Calculated properties

- CdSe (space group P63mc, hexagonal), wurtzite-type, sheared along [-12-10] on (10-10) with the remaining stresses relaxed to zero: r²SCAN minimum Cd–Se distance at maximum stress among atoms that are neighbors in the unstrained crystal 2.64 Å, longest Cd-Se distance at maximum stress among pairs that are neighbours in the undeformed lattice 2.72 Å